Calculated properties

We ran PBEsol on diffusion of the Ti self-interstitial along the (113) twin boundary in C54 TiSi2 (axes labelled shortest to longest as a, b, c) (remark: not checked against measurements; a path might leave an antisite behind; may depend on the cell's width) and found that its migration energy barrier in the [1-10] direction is 1.72 eV, its in-plane diffusion barrier ⊥ [1-10] is 2.41 eV, its lowest activation energy for migration along the boundary minus that in the bulk is 0.64 eV and its migration barrier in the easiest direction minus the bulk's, plus the segregation energy is -2.33 eV. When Au on Si's site next to In on Si's site in diamond cubic Si (space group Fd-3m) (charge -2, atom: Si with 3 Si at 2.32 to 2.35 Å and 1 Au at 2.35 Å, 2.4 Å from the defect) is calculated with PBEsol ΔSCF on r2SCAN geometries (remark: such values missed their lab check; one k-point can split like atoms by about 0.3 eV; the frozen core may make Si's shifts 10 to 20% too large), the ΔEB(Si 2p) relative to the perfect crystal is -1.07 eV. We ran r2SCAN ΔSCF on r2SCAN+rVV10 geometries on a C atom (bonded to 3 H and Al) of intact adsorbed AlMe2(OiPr) on bare Mo(110) slab (surface coverage 0.89 nm⁻²) (remark: not checked against measurements; at best metastable, as a reacted form is lower) and found that its binding-energy shift of the C 1s photoelectron peak, vacuum-referenced by adding the adsorbate-free surface's work function, relative to C attached to 3 H and one Al in gas-phase Me2AlOiPr is -1.44 eV, its initial-state part of the C 1s shift (relative to C bonded to 3 H and Al in gaseous AlMe2(OiPr), after adding the adsorbate-free surface's work function) is 0.57 eV and its final-state (screening) part of the C 1s shift (relative to C bonded to 3 H and Al in gaseous AlMe2(OiPr), after adding the adsorbate-free surface's work function) is -2.01 eV. When the reaction MoF6 → MoF5* + F* at a full inhibitor layer of trimethoxy(propyl)silane (bound by Si(nPr)(OMe)3 → SiC5H13O2* + CH2O* + ½ H2; 2.0 per nm²), less one molecule per cell, on W(110) (clean surface) (surface cell area 1.48 nm², p = 10 Pa) is calculated with transition-state theory on optB88-vdW//r2SCAN+rVV10 (remark: not checked against measurements; from a constrained structure, not a true saddle; other bonds change too; the reference layer relaxed to a lower form; with estimated vibrations), the log10 of the first-order rate constant for reaction of the adsorbed species, in s⁻¹, at 400 °C is 12.5.